Computed values

Al7Cr3Te14 (aluminum chromium telluride) (space group #143) by r2SCAN+rVV10 → volume 30.1 Å³/atom
Ir2CuB (space group P-6m2) by r2SCAN meta-GGA → volume 11.9 Å³/atom
Ir5Zn2SiB2 (space group #127) by r2SCAN meta-GGA → volume 12.4 Å³/atom
YZrRe4 (space group P63mc) by r2SCAN meta-GGA → volume 17.9 Å³/atom